Relaxed structures from a DFT study of interstitial C near the interface of nitrided SiO2 on 4H-SiC(11-20)

They can include metastable forms and reference structures, such as a clean host or a free molecule. Learned potentials proposed many of the starting structures, and made any amorphous part.

A periodic cell (C69H4N12O60Si107, charge -2), relaxed in r2SCAN:
252
Lattice="10.6618 0 0 0 10.0772 0 0.2082 1.0451 27.3764" pbc="T T T"
Si 2.685 0.156 0.444
Si 6.298 2.889 0.724
Si 9.881 5.415 0.731
Si 0.864 7.845 0.727
Si 6.172 7.826 0.72
C 6.278 9.703 0.694
Si 7.986 0.418 0.752
Si 0.846 2.904 0.767
Si 4.567 5.235 0.765
N 0.972 9.587 0.782
N 6.213 4.633 0.927
N 0.781 4.687 0.905
N 4.62 7.002 0.902
N 9.926 7.159 0.923
C 2.439 2.141 0.99
N 7.857 2.161 0.965
Si 0.091 0.27 2.118
C 3.591 9.653 2.113
Si 5.307 0.298 2.154
C 5.297 2.187 2.189
C 10.586 2.155 2.242
C 3.556 4.691 2.249
C 8.878 4.694 2.179
Si 1.783 5.297 2.203
Si 7.122 5.317 2.232
C 1.836 7.174 2.192
C 7.163 7.204 2.187
Si 3.62 7.771 2.179
Si 8.934 7.836 2.201
C 8.944 9.725 2.171
Si 3.503 2.789 2.275
Si 8.854 2.797 2.251
Si 2.701 0.257 3.666
Si 8.033 0.279 3.733
Si 6.204 2.792 3.745
Si 9.793 5.311 3.743
Si 0.937 7.83 3.728
Si 6.252 7.842 3.736
C 0.919 9.718 3.727
C 6.247 9.733 3.725
C 2.664 2.151 3.838
C 7.988 2.178 3.804
Si 0.886 2.77 3.753
C 0.904 4.671 3.776
C 6.238 4.688 3.787
Si 4.456 5.317 3.767
C 4.482 7.208 3.777
C 9.804 7.213 3.768
Si 5.356 0.27 5.263
Si 10.7 0.269 5.264
C 5.337 2.164 5.307
C 10.671 2.161 5.317
Si 3.558 2.781 5.322
Si 8.897 2.787 5.308
C 3.573 4.675 5.319
C 8.905 4.679 5.301
Si 1.798 5.303 5.29
Si 7.128 5.311 5.296
C 1.811 7.201 5.29
C 7.143 7.209 5.29
Si 3.589 7.835 5.283
Si 8.921 7.83 5.287
C 3.581 9.716 5.274
C 8.918 9.718 5.289
Si 2.699 0.268 6.811
Si 8.028 0.269 6.818
Si 0.909 2.781 6.835
Si 6.237 2.786 6.825
C 0.912 4.673 6.846
C 6.244 4.677 6.849
Si 4.467 5.308 6.832
Si 9.802 5.307 6.825
C 4.477 7.203 6.842
C 9.809 7.201 6.837
Si 0.925 7.826 6.814
Si 6.252 7.829 6.814
C 0.921 9.713 6.833
C 6.25 9.716 6.822
C 2.683 2.161 6.878
C 8.014 2.163 6.86
Si 5.363 10.345 8.349
C 5.354 2.162 8.376
C 10.685 2.157 8.389
Si 3.577 2.784 8.388
Si 8.909 2.781 8.381
C 3.582 4.674 8.385
C 8.913 4.671 8.38
Si 1.806 5.303 8.365
Si 7.138 5.306 8.366
C 1.815 7.198 8.364
C 7.147 7.2 8.362
Si 3.592 7.826 8.365
Si 8.924 7.822 8.359
C 3.586 9.714 8.375
C 8.921 9.711 8.373
Si 10.698 10.341 8.368
C 2.689 2.157 9.945
C 8.02 2.158 9.934
Si 0.909 2.775 9.916
Si 6.243 2.785 9.899
C 0.917 4.665 9.916
C 6.252 4.674 9.917
Si 4.477 5.304 9.905
Si 9.803 5.297 9.907
C 4.49 7.201 9.917
C 9.819 7.193 9.903
Si 0.936 7.817 9.892
Si 6.267 7.824 9.889
C 0.927 9.706 9.933
C 6.258 9.711 9.893
Si 2.704 10.339 9.913
Si 8.036 10.34 9.904
C 5.363 2.168 11.442
Si 1.815 5.287 11.436
Si 7.133 5.306 11.445
C 1.832 7.194 11.426
C 7.161 7.203 11.429
Si 8.949 7.819 11.431
Si 5.381 10.343 11.417
C 10.685 2.149 11.463
Si 3.574 2.785 11.471
Si 8.901 2.766 11.474
C 3.601 4.677 11.454
C 8.906 4.66 11.465
Si 3.614 7.82 11.451
C 3.594 9.716 11.47
C 8.923 9.711 11.455
Si 10.701 10.328 11.477
Si 0.874 2.737 13.024
Si 6.235 2.788 12.99
C 0.916 4.643 12.992
C 6.251 4.679 13.033
Si 4.466 5.307 13.006
Si 9.829 5.3 12.969
C 4.54 7.189 13.024
C 9.874 7.187 12.972
Si 0.982 7.805 12.977
Si 6.305 7.814 12.981
C 6.278 9.71 12.963
Si 8.056 10.315 13.018
Si 2.692 10.353 13.013
C 8.004 2.143 13.061
C 2.65 2.161 13.061
C 0.937 9.693 13.083
N 10.562 2.016 14.347
N 5.212 2.159 14.274
N 3.479 4.642 14.331
N 2.001 7.123 14.251
N 7.308 7.154 14.29
Si 1.869 5.387 14.419
Si 8.924 7.831 14.447
N 8.997 9.594 14.363
Si 5.335 10.472 14.377
Si 3.63 2.888 14.48
Si 7.229 5.394 14.475
Si 3.579 7.836 14.482
C 3.638 9.701 14.495
Si 8.977 2.778 14.552
C 8.987 4.683 14.565
Si 10.591 10.336 14.563
H 3.129 10.055 15.401
O 6.342 10.131 15.587
O 0.911 5.174 15.743
H 8.399 2.29 15.824
O 6.46 4.937 15.827
O 9.626 7.123 15.764
Si 9.97 5.514 15.933
O 4.185 7.323 15.903
O 3.145 2.525 16.013
O 0.462 9.869 16.064
O 4.155 4.683 17.149
Si 5.738 5.05 17.248
Si 6.397 10.017 17.166
Si 3.34 3.317 17.43
O 9.556 5.072 17.436
Si 4.632 7.598 17.428
O 5.136 9.121 17.621
O 7.772 9.32 17.579
Si 0.543 9.965 17.697
O 6.422 1.411 17.781
O 5.832 6.568 17.781
O 0.367 1.447 18.051
O 1.901 3.57 18.088
O 6.409 3.998 18.269
O 1.965 9.454 18.281
O 3.407 7.339 18.445
O 4.231 2.499 18.519
O 10.091 9.133 18.544
Si 5.84 2.557 18.734
Si 0.941 2.623 18.988
Si 9.905 5.008 19.016
Si 8.54 9.261 18.996
O 10.329 3.506 19.439
O 0.475 6.008 19.36
Si 2.757 8.512 19.35
O 7.927 7.991 19.774
O 8.652 5.474 19.936
O 8.274 10.567 19.922
O 3.984 9.279 20.058
O 1.814 2.024 20.192
O 6.326 2.306 20.233
O 1.805 7.905 20.506
Si 0.697 6.77 20.785
Si 8.473 6.86 20.784
Si 7.235 1.18 20.972
O 9.936 7.408 21.237
Si 4.587 9.743 21.49
O 6.176 10.118 21.458
Si 2.364 1.795 21.692
O 3.771 1.01 21.81
O 1.083 5.721 21.948
O 7.507 6.653 22.04
O 8.123 1.931 22.092
O 1.206 0.917 22.419
O 2.672 3.201 22.418
O 4.327 8.543 22.529
O 9.802 4.035 22.641
O 7.105 4.205 22.828
Si 8.408 3.248 23.017
Si 0.292 5.066 23.221
Si 6.882 5.755 23.261
O 5.346 6.252 23.462
Si 4.899 7.783 23.848
Si 1.177 10.829 24.044
Si 2.601 3.391 24.054
O 10.237 6.219 24.068
O 1.379 4.445 24.223
O 6.293 8.512 24.172
O 1.896 9.464 24.466
O 10.309 10.876 24.519
O 2.066 1.969 24.608
O 8.592 2.781 24.552
O 4.014 3.893 24.645
O 7.703 5.914 24.645
O 8.878 8.182 24.949
O 7.688 10.469 24.892
Si 9.099 6.591 25.137
O 3.839 7.912 25.056
Si 8.958 1.343 25.2
Si 7.456 8.909 25.197
Si 2.743 8.923 25.753
Si 4.363 3.898 26.281
O 5.992 3.641 26.571
O 9.452 6.122 26.633
O 1.646 8.206 26.718
O 7.01 8.43 26.663
O 3.398 10.054 26.674
O 9.119 1.324 26.789
O 4.192 5.484 26.828
H 0.359 3.614 26.878
C 3.371 2.723 27.099
H 5.938 11.103 27.186

A periodic cell (C69H4N12O60Si107, charge -1, net moment 1 μB), relaxed in r2SCAN:
252
Lattice="10.6618 0 0 0 10.0772 0 0.2082 1.0451 27.3764" pbc="T T T"
Si 2.672 0.127 0.518
Si 6.304 2.89 0.743
Si 9.882 5.412 0.722
Si 0.87 7.832 0.729
Si 6.18 7.825 0.72
C 6.28 9.704 0.701
Si 7.991 0.417 0.755
Si 0.837 2.916 0.76
Si 4.575 5.25 0.771
N 0.975 9.582 0.794
N 6.213 4.631 0.923
N 0.791 4.683 0.898
N 4.623 7.007 0.904
N 9.933 7.154 0.921
C 2.439 2.098 0.96
N 7.857 2.162 0.964
Si 0.084 0.259 2.131
C 3.605 9.651 2.128
Si 5.33 0.285 2.179
C 10.603 2.15 2.225
C 5.296 2.178 2.189
Si 8.861 2.796 2.247
C 3.554 4.676 2.235
C 8.885 4.689 2.172
Si 1.782 5.296 2.209
Si 7.129 5.314 2.232
C 1.841 7.171 2.194
C 7.169 7.199 2.183
Si 3.626 7.761 2.187
Si 8.94 7.828 2.203
C 8.945 9.72 2.172
Si 3.506 2.784 2.277
Si 2.703 0.246 3.688
Si 8.04 0.271 3.741
Si 9.795 5.307 3.746
Si 0.937 7.821 3.737
Si 6.259 7.831 3.741
C 0.922 9.711 3.729
C 6.255 9.723 3.731
C 2.666 2.144 3.818
C 7.998 2.171 3.796
Si 0.886 2.768 3.757
Si 6.214 2.787 3.75
C 0.907 4.666 3.772
C 6.242 4.681 3.781
Si 4.459 5.307 3.77
C 4.484 7.198 3.775
C 9.807 7.207 3.766
Si 5.361 0.262 5.272
Si 10.701 0.261 5.273
C 5.342 2.158 5.3
C 10.674 2.154 5.31
Si 3.564 2.775 5.319
Si 8.9 2.782 5.311
C 3.575 4.667 5.312
C 8.907 4.673 5.297
Si 1.799 5.296 5.295
Si 7.131 5.304 5.3
C 1.813 7.194 5.29
C 7.146 7.201 5.288
Si 3.591 7.824 5.291
Si 8.924 7.823 5.292
C 3.585 9.708 5.274
C 8.921 9.71 5.289
Si 2.699 0.26 6.818
Si 8.03 0.263 6.824
Si 0.91 2.776 6.837
Si 6.241 2.781 6.828
C 0.914 4.666 6.843
C 6.246 4.67 6.845
Si 4.469 5.301 6.835
Si 9.803 5.3 6.829
C 4.479 7.196 6.839
C 9.811 7.195 6.835
Si 0.926 7.818 6.82
Si 6.254 7.821 6.819
C 0.923 9.706 6.832
C 6.252 9.71 6.822
C 2.686 2.154 6.864
C 8.017 2.157 6.855
C 5.355 2.156 8.37
C 10.687 2.151 8.383
Si 3.578 2.778 8.386
Si 8.911 2.776 8.383
C 3.583 4.667 8.38
C 8.914 4.665 8.377
Si 1.806 5.297 8.368
Si 7.14 5.3 8.369
C 1.817 7.192 8.362
C 7.148 7.194 8.359
Si 3.592 7.818 8.369
Si 8.925 7.816 8.363
C 3.587 9.707 8.372
C 8.922 9.705 8.371
Si 5.364 10.339 8.354
Si 10.698 10.335 8.373
C 2.69 2.151 9.937
C 8.021 2.152 9.93
Si 0.91 2.769 9.917
Si 6.244 2.779 9.9
C 0.917 4.659 9.912
C 6.252 4.668 9.913
Si 4.477 5.298 9.906
Si 9.803 5.291 9.909
C 4.49 7.195 9.914
C 9.819 7.187 9.901
Si 0.936 7.811 9.895
Si 6.267 7.817 9.891
C 0.927 9.7 9.93
C 6.258 9.705 9.89
Si 2.704 10.332 9.915
Si 8.036 10.335 9.906
C 5.363 2.163 11.437
C 3.601 4.671 11.45
Si 1.815 5.281 11.437
Si 7.133 5.3 11.446
C 1.832 7.188 11.423
C 7.161 7.197 11.426
Si 8.948 7.814 11.433
Si 5.381 10.337 11.418
C 10.685 2.143 11.459
Si 3.574 2.779 11.47
Si 8.901 2.76 11.474
C 8.906 4.655 11.461
Si 3.613 7.814 11.453
C 3.594 9.71 11.466
C 8.923 9.705 11.453
Si 10.701 10.323 11.478
Si 0.874 2.733 13.023
Si 6.235 2.784 12.989
C 0.915 4.638 12.989
C 6.25 4.674 13.03
Si 4.465 5.302 13.006
Si 9.829 5.295 12.968
C 4.538 7.184 13.02
C 9.873 7.183 12.969
Si 0.981 7.8 12.978
Si 6.304 7.809 12.981
C 6.277 9.705 12.96
Si 2.691 10.348 13.013
Si 8.055 10.31 13.018
C 8.003 2.138 13.056
C 2.649 2.156 13.056
C 0.937 9.688 13.08
N 2.001 7.118 14.249
N 10.561 2.011 14.342
N 5.21 2.154 14.269
N 3.478 4.637 14.327
N 7.307 7.149 14.287
Si 1.868 5.382 14.419
Si 8.922 7.827 14.446
N 8.996 9.589 14.359
Si 5.333 10.468 14.377
Si 3.629 2.884 14.479
Si 7.228 5.389 14.475
Si 3.578 7.832 14.481
C 3.637 9.697 14.492
Si 8.976 2.773 14.55
C 8.985 4.678 14.56
Si 10.589 10.333 14.562
H 3.127 10.051 15.398
O 6.342 10.13 15.584
O 0.908 5.167 15.741
H 8.398 2.284 15.821
O 6.457 4.933 15.824
O 9.625 7.118 15.761
Si 9.967 5.509 15.929
O 4.188 7.319 15.9
O 3.144 2.521 16.011
O 0.458 9.867 16.061
O 4.152 4.68 17.145
Si 5.735 5.048 17.245
Si 6.397 10.017 17.163
Si 3.337 3.315 17.428
O 9.545 5.062 17.428
Si 4.634 7.596 17.424
O 5.139 9.118 17.619
O 7.778 9.33 17.575
Si 0.538 9.967 17.693
O 6.416 1.41 17.782
O 5.831 6.565 17.78
O 0.353 1.449 18.047
O 1.898 3.568 18.087
O 6.406 3.998 18.268
O 1.965 9.466 18.275
O 3.404 7.342 18.439
O 4.226 2.5 18.523
O 10.092 9.133 18.548
Si 5.835 2.558 18.731
Si 0.93 2.625 18.979
Si 9.894 5.01 19.006
Si 8.539 9.267 18.993
O 0.459 6.023 19.338
Si 2.754 8.518 19.338
O 10.327 3.514 19.443
O 7.915 7.999 19.769
O 8.644 5.477 19.931
O 8.277 10.571 19.927
O 3.981 9.281 20.056
O 1.797 2.017 20.19
O 6.32 2.308 20.234
O 1.797 7.917 20.495
Si 0.684 6.785 20.759
Si 8.463 6.865 20.772
Si 7.231 1.183 20.967
O 9.925 7.414 21.23
Si 4.587 9.745 21.481
O 6.174 10.121 21.461
Si 2.366 1.798 21.675
O 3.766 1.012 21.81
O 1.069 5.729 21.922
O 7.5 6.656 22.035
O 8.108 1.936 22.101
O 2.684 3.209 22.403
O 1.213 0.968 22.458
O 4.321 8.554 22.534
O 9.773 4.058 22.635
O 7.08 4.211 22.851
Si 8.389 3.256 23.016
Si 0.263 5.096 23.188
Si 6.878 5.77 23.259
O 5.342 6.266 23.485
Si 4.908 7.806 23.847
Si 2.565 3.424 24.013
O 10.231 6.25 24.05
Si 1.186 10.873 24.075
O 1.352 4.472 24.194
O 6.309 8.529 24.159
O 1.926 9.519 24.491
O 10.319 10.894 24.548
O 8.591 2.795 24.555
O 7.7 5.934 24.647
O 2.055 2.032 24.671
O 3.953 3.93 24.667
O 7.687 10.486 24.912
O 8.888 8.201 24.969
Si 9.1 6.607 25.129
O 3.868 7.955 25.078
Si 8.959 1.36 25.206
Si 7.461 8.922 25.196
Si 2.761 8.949 25.765
Si 4.384 3.973 26.249
O 5.958 3.62 26.599
O 9.464 6.12 26.622
O 1.669 8.213 26.721
O 6.998 8.434 26.658
O 3.386 10.094 26.705
O 9.128 1.34 26.797
O 4.191 5.519 26.817
H 0.379 3.619 26.86
C 3.424 2.743 27.141
H 5.945 11.098 27.188

A periodic cell (C69H4N12O60Si107), relaxed in r2SCAN:
252
Lattice="10.6618 0 0 0 10.0772 0 0.2082 1.0451 27.3764" pbc="T T T"
Si 2.642 9.989 0.371
Si 8.001 0.423 0.739
Si 9.861 5.414 0.723
Si 0.846 7.81 0.73
Si 6.194 7.84 0.721
C 6.284 9.723 0.69
Si 0.733 2.921 0.796
Si 6.358 2.912 0.759
Si 4.609 5.271 0.779
N 0.964 9.579 0.773
C 2.485 2.455 0.865
N 0.776 4.679 0.915
N 6.244 4.651 0.926
N 4.629 7.029 0.885
N 9.918 7.156 0.919
N 7.894 2.169 0.967
Si 0.061 0.249 2.147
C 3.584 9.657 2.052
Si 5.322 0.315 2.154
C 5.312 2.221 2.178
C 8.89 4.697 2.184
Si 1.78 5.319 2.22
Si 7.14 5.336 2.249
C 1.834 7.188 2.188
C 7.168 7.218 2.19
Si 3.629 7.758 2.183
Si 8.934 7.836 2.211
C 8.94 9.726 2.165
C 10.589 2.137 2.254
Si 8.855 2.804 2.273
Si 3.587 2.956 2.262
C 3.584 4.79 2.269
Si 2.703 0.262 3.65
Si 8.033 0.291 3.74
C 2.678 2.175 3.719
Si 0.936 7.834 3.743
Si 6.265 7.863 3.745
C 0.924 9.726 3.718
C 6.245 9.754 3.71
C 7.995 2.189 3.805
Si 0.888 2.787 3.761
Si 6.221 2.818 3.762
C 0.913 4.682 3.772
C 6.249 4.712 3.789
Si 9.799 5.324 3.757
Si 4.479 5.369 3.8
C 4.492 7.247 3.776
C 9.809 7.224 3.766
C 3.582 9.741 5.241
Si 5.362 0.288 5.264
Si 10.7 0.279 5.274
C 5.342 2.182 5.29
C 10.683 2.173 5.304
Si 3.571 2.8 5.288
Si 8.904 2.803 5.319
C 3.579 4.692 5.306
C 8.913 4.693 5.299
Si 1.804 5.318 5.302
Si 7.139 5.33 5.31
C 1.817 7.215 5.284
C 7.149 7.227 5.285
Si 8.926 7.843 5.297
Si 3.591 7.856 5.291
C 8.919 9.731 5.28
Si 2.697 0.284 6.803
Si 8.03 0.284 6.824
C 2.688 2.178 6.829
Si 0.912 2.798 6.838
Si 6.243 2.804 6.83
C 0.917 4.687 6.839
C 6.249 4.694 6.843
Si 4.471 5.323 6.84
Si 9.807 5.321 6.836
C 4.478 7.22 6.83
C 9.813 7.215 6.832
Si 0.927 7.837 6.823
Si 6.256 7.845 6.821
C 0.923 9.725 6.821
C 6.25 9.733 6.809
C 8.02 2.177 6.851
Si 5.365 10.36 8.35
C 5.357 2.177 8.362
C 10.69 2.17 8.375
Si 3.581 2.799 8.373
Si 8.913 2.796 8.386
C 3.584 4.688 8.374
C 8.917 4.685 8.375
Si 1.809 5.317 8.372
Si 7.143 5.321 8.373
C 1.818 7.212 8.357
C 7.149 7.215 8.354
Si 3.593 7.84 8.367
Si 8.926 7.836 8.366
C 3.587 9.729 8.353
C 8.922 9.724 8.364
Si 10.699 10.354 8.372
C 2.692 2.17 9.92
C 8.023 2.17 9.925
Si 0.913 2.788 9.916
Si 6.246 2.798 9.899
C 0.92 4.678 9.908
C 6.254 4.687 9.909
Si 4.48 5.317 9.907
Si 9.805 5.31 9.913
C 4.491 7.214 9.906
C 9.821 7.205 9.898
Si 0.937 7.829 9.896
Si 6.268 7.837 9.892
C 0.929 9.718 9.922
C 6.259 9.724 9.882
Si 2.704 10.351 9.909
Si 8.037 10.353 9.907
C 5.365 2.179 11.431
C 3.603 4.688 11.444
Si 1.817 5.298 11.438
Si 7.135 5.317 11.448
C 1.833 7.205 11.419
C 7.162 7.214 11.422
Si 8.949 7.83 11.435
C 8.925 9.722 11.448
Si 5.383 10.355 11.417
C 10.688 2.16 11.453
Si 3.576 2.796 11.463
Si 8.903 2.777 11.475
C 8.908 4.672 11.459
Si 3.614 7.831 11.451
C 3.595 9.728 11.456
Si 10.702 10.339 11.478
C 2.653 2.171 13.045
Si 0.877 2.748 13.021
Si 6.238 2.799 12.988
C 0.918 4.653 12.986
C 6.253 4.689 13.027
Si 4.468 5.317 13.005
Si 9.831 5.31 12.971
C 4.539 7.2 13.015
C 9.874 7.198 12.967
Si 0.982 7.815 12.978
Si 6.305 7.824 12.982
C 6.279 9.72 12.955
Si 8.057 10.325 13.019
Si 2.693 10.363 13.008
C 8.006 2.153 13.053
C 0.938 9.703 13.075
N 2.002 7.132 14.244
N 10.564 2.025 14.337
N 5.213 2.166 14.264
N 3.481 4.65 14.322
N 7.308 7.161 14.285
Si 1.871 5.396 14.419
Si 8.923 7.84 14.449
N 8.999 9.603 14.357
Si 5.335 10.48 14.376
Si 3.632 2.896 14.474
Si 7.231 5.401 14.477
Si 3.579 7.844 14.481
C 3.638 9.71 14.487
Si 8.98 2.788 14.55
C 8.99 4.692 14.56
Si 10.592 10.347 14.563
H 3.127 10.066 15.391
O 6.341 10.132 15.581
O 0.913 5.179 15.74
H 8.4 2.294 15.818
O 6.465 4.928 15.822
O 9.628 7.129 15.761
Si 9.973 5.52 15.933
O 4.188 7.32 15.894
O 3.139 2.527 15.999
O 0.462 9.88 16.062
O 4.163 4.672 17.143
Si 5.745 5.038 17.246
Si 6.398 10.002 17.16
Si 3.345 3.309 17.422
O 9.558 5.069 17.434
Si 4.639 7.585 17.42
O 5.134 9.11 17.615
O 7.77 9.292 17.569
Si 0.546 9.95 17.696
O 6.437 1.393 17.786
O 5.841 6.558 17.773
O 0.387 1.425 18.085
O 1.91 3.56 18.091
O 6.414 3.985 18.268
O 1.966 9.427 18.274
O 3.417 7.314 18.441
O 4.235 2.48 18.505
O 10.092 9.114 18.537
Si 5.843 2.542 18.724
Si 0.952 2.619 18.996
Si 9.905 4.992 19.011
Si 8.54 9.239 18.981
Si 2.758 8.485 19.337
O 10.335 3.494 19.445
O 0.477 5.992 19.362
O 7.935 7.974 19.779
O 8.656 5.452 19.943
O 8.268 10.543 19.912
O 3.981 9.266 20.048
O 1.831 2.058 20.227
O 6.313 2.284 20.234
O 1.814 7.885 20.51
Si 0.704 6.752 20.78
Si 8.48 6.841 20.779
Si 7.228 1.153 20.953
O 9.942 7.374 21.258
Si 4.589 9.706 21.475
O 6.172 10.095 21.468
Si 2.374 1.77 21.706
O 3.751 0.95 21.851
O 1.097 5.7 21.954
O 7.51 6.634 22.044
O 8.122 1.894 22.087
O 1.183 0.947 22.45
O 2.708 3.135 22.517
O 4.328 8.49 22.509
O 9.795 4.02 22.644
O 7.098 4.169 22.829
Si 8.405 3.214 22.993
Si 0.276 5.061 23.205
Si 6.89 5.721 23.242
O 5.34 6.185 23.47
Si 4.89 7.721 23.812
Si 1.109 10.793 24.05
Si 2.501 3.324 24.114
O 10.238 6.215 24.068
O 1.339 4.43 24.247
O 6.259 8.463 24.198
O 1.866 9.431 24.437
O 8.59 2.749 24.538
O 10.242 10.769 24.512
O 7.695 5.881 24.646
O 1.926 1.941 24.743
O 3.868 3.731 24.884
O 8.858 8.165 24.949
O 7.625 10.451 24.925
O 3.808 7.832 25.025
Si 9.086 6.574 25.12
Si 8.917 1.308 25.182
Si 7.433 8.88 25.193
Si 2.721 8.848 25.676
Si 4.424 3.853 26.404
O 6.012 3.561 26.636
O 9.451 6.113 26.629
O 3.413 10.034 26.559
O 1.663 8.202 26.726
O 7.018 8.418 26.679
O 9.12 1.322 26.775
H 0.321 3.585 26.89
O 4.229 5.426 26.891
H 5.976 11.099 27.156
C 3.317 2.675 27.334
